Relaxed structures from a DFT study of Al on Ga's site next to Li on Ga's site in GaN (P63mc)

They can include metastable forms, forms that only their symmetry keeps from distorting, and reference structures, such as a clean host or a free molecule. Many lattices were held, and may come from another functional. Learned potentials proposed many of the starting structures, and made any amorphous part.

A supercell with the defect (1 Al, 76 Ga, 1 Li and 78 N atoms, charge -2), relaxed in r2SCAN:
156
Lattice="11.1438 -2.7574 5.1846 -1.592 -8.2721 10.3692 6.3679 -5.5148 -10.3692" pbc="T T T"
N 7.959 -6.434 -8.417
Ga 6.369 -7.354 -7.778
N 6.372 -7.355 -5.829
N 9.555 -7.35 -5.829
N 12.744 -7.353 -5.822
N 4.778 -4.597 -5.833
Ga 6.368 -9.191 -5.165
Ga 9.55 -9.189 -5.183
Ga 4.781 -6.435 -5.183
Ga 7.96 -6.431 -5.185
Ga 11.148 -6.434 -5.185
N 6.365 -9.193 -3.232
N 9.553 -9.187 -3.243
N 12.736 -9.193 -3.232
N 15.919 -9.196 -3.23
N 4.774 -6.433 -3.243
N 7.965 -6.435 -3.244
N 11.146 -6.434 -3.231
N 3.186 -3.676 -3.232
N 6.368 -3.683 -3.227
Ga 11.134 -10.105 -2.583
Ga 14.328 -10.111 -2.591
Ga 9.545 -7.357 -2.589
Ga 12.739 -7.353 -2.593
Ga 15.933 -7.345 -2.608
Ga 4.777 -4.606 -2.583
Ga 7.958 -4.607 -2.581
Ga 4.783 -10.111 -2.53
Ga 7.954 -10.105 -2.545
Ga 6.368 -7.361 -2.546
N 8.031 -10.15 -0.662
N 6.368 -7.275 -0.662
N 6.321 -12.847 -0.623
N 4.694 -10.211 -0.646
N 11.168 -10.106 -0.635
N 14.336 -10.111 -0.642
N 3.184 -7.358 -0.639
N 9.559 -7.35 -0.639
N 12.741 -7.35 -0.638
N 4.76 -4.579 -0.634
N 7.977 -4.581 -0.632
N 11.148 -4.593 -0.635
N 3.175 -1.831 -0.637
Ga 14.329 -11.951 0.004
Al 4.773 -11.921 -0.015
Ga 7.943 -11.91 -0.01
Ga 11.133 -11.946 -0.006
Ga 3.228 -9.219 -0.012
Li 6.361 -9.202 -0.006
Ga 9.52 -9.209 -0.01
Ga 12.743 -9.192 0.004
Ga 4.806 -6.457 -0.011
Ga 7.93 -6.457 -0.009
Ga 11.137 -6.439 0
Ga 14.333 -6.433 -0.003
Ga 3.179 -3.672 0.001
Ga 6.37 -3.689 -0.005
Ga 1.586 -0.898 -0.004
N 4.771 -11.957 1.895
N 14.329 -11.949 1.946
N 9.556 -14.71 1.955
N 7.962 -11.955 1.955
N 11.144 -11.951 1.951
N 3.176 -9.192 1.954
N 6.367 -9.192 2.035
N 9.559 -9.192 1.956
N 12.74 -9.191 1.956
N 1.591 -6.433 1.952
N 4.771 -6.428 1.955
N 7.963 -6.429 1.957
N 11.146 -6.433 1.955
N 3.18 -3.674 1.955
N 6.369 -3.676 1.953
N 9.554 -3.669 1.96
Ga 6.359 -12.853 2.574
Ga 9.547 -12.862 2.586
Ga 12.741 -12.861 2.6
Ga 4.805 -10.102 2.554
Ga 7.93 -10.093 2.565
Ga 11.14 -10.109 2.588
Ga 14.336 -10.116 2.596
Ga 3.191 -7.359 2.584
Ga 6.365 -7.388 2.567
Ga 9.543 -7.358 2.583
Ga 12.737 -7.355 2.592
Ga 1.591 -4.597 2.593
Ga 4.775 -4.602 2.587
Ga 7.961 -4.601 2.588
Ga 11.143 -4.594 2.593
Ga 3.183 -1.835 2.59
Ga 6.373 -1.839 2.591
N 6.362 -12.867 4.535
N 9.546 -12.871 4.545
N 12.715 -12.863 4.548
N 1.589 -10.109 4.546
N 4.761 -10.123 4.548
N 11.145 -10.11 4.547
N 3.183 -7.352 4.545
N 9.55 -7.353 4.546
N 12.734 -7.355 4.546
N 1.591 -4.595 4.542
N 4.775 -4.591 4.543
N 7.962 -4.593 4.547
N 11.145 -4.601 4.547
N 14.364 -15.625 4.569
N 7.971 -10.118 4.555
N 6.365 -7.338 4.557
Ga 6.364 -9.194 5.147
Ga 12.757 -14.7 5.178
Ga 11.14 -11.951 5.183
Ga 4.774 -11.949 5.185
Ga 7.955 -11.949 5.179
Ga 3.188 -9.193 5.182
Ga 9.549 -9.195 5.182
Ga 12.747 -9.201 5.182
Ga 1.591 -6.434 5.189
Ga 4.776 -6.433 5.185
Ga 7.954 -6.434 5.181
Ga 11.143 -6.439 5.181
Ga 6.368 -3.678 5.185
Ga 9.554 -3.673 5.184
N 12.736 -14.707 7.136
N 7.957 -11.952 7.138
N 11.139 -11.949 7.139
N 3.183 -9.191 7.14
N 6.365 -9.192 7.124
N 9.553 -9.19 7.138
N 1.586 -6.438 7.131
N 4.769 -6.431 7.142
N 7.959 -6.434 7.139
N 11.144 -6.435 7.134
Ga 9.548 -12.868 7.778
Ga 12.741 -12.864 7.771
Ga 1.593 -10.109 7.779
Ga 4.778 -10.112 7.773
Ga 7.955 -10.11 7.768
Ga 11.145 -10.111 7.773
Ga 6.362 -7.356 7.772
Ga 9.551 -7.351 7.776
Ga -0.005 -7.341 7.79
Ga 3.173 -7.347 7.787
N 4.78 -10.115 9.731
N 7.964 -10.103 9.723
N 11.145 -10.11 9.724
N 3.182 -7.373 9.736
N 6.368 -7.355 9.727
N 9.555 -7.35 9.724
Ga 7.962 -11.941 10.372
Ga 11.145 -11.945 10.374
Ga 3.185 -9.195 10.37
Ga 6.37 -9.191 10.371
Ga 9.554 -9.186 10.37
N 11.144 -11.946 12.328
N 6.375 -9.192 12.327
N 9.555 -9.193 12.307
Ga 7.975 -10.1 12.98
